Simulation summary

## NaV₂O₄ (P2₁/m, no. 11)
r²SCAN results
calculated electronic band gap: 0.15 eV

## Ba₄Mo₉S₂₂ (P-1, no. 2)
r²SCAN results
calculated electronic band gap: 0.11 eV

## MgZnPo2 (I-42d)
HSE06 results
calculated electronic band gap: 1.14 eV

## Rb₃Pd₂Sc₃Se₁₀ (Cm, no. 8)
HSE06 results
calculated electronic band gap: 0.81 eV

## Tl₄TiSe₄ (P2₁/c, no. 14)
HSE06 results
calculated electronic band gap: 2.63 eV

## Cs₂TlBiSb₂ (Pmn2₁, no. 31)
r2SCAN+rVV10 results
calculated electronic band gap: 0.85 eV

## NaAgTe (P4/nmm)
HSEsol results
calculated electronic band gap: 1.18 eV

## orthorhombic La₄Ni₃O₁₀ (Cmce, no. 64)
r²SCAN results
calculated electronic band gap: 0.00 eV

## ThVO₄ (I4₁/amd, no. 141)
HSE06 results
calculated electronic band gap: 2.49 eV

## RuBi₂ (Pnnm, no. 58)
r2SCAN+rVV10 results
calculated electronic band gap: 0.00 eV

## CaCrO(AsO₄) (C2/c, no. 15)
r2SCAN+U results
calculated electronic band gap: 2.05 eV

## Na₂MnTiS₄ (P2/m, no. 10)
r²SCAN results
calculated electronic band gap: 0.00 eV

## Tl₃CoCl₅ (I4/mcm, no. 140)
r2SCAN+U results
calculated electronic band gap: 2.97 eV

## Ta₃Ni₆C₂ (I4/mmm, no. 139)
r²SCAN results
calculated electronic band gap: 0.00 eV

## AgIO₃ (P2₁/c, no. 14)
r²SCAN results
calculated electronic band gap: 2.69 eV
observed: AgIO3 (Pca21): band gap = 3.4 eV (approximate value)

## Li₃TaS₄ (Pmn2₁, no. 31)
DD-r2SCANH with spin-orbit coupling results
calculated electronic band gap: 4.77 eV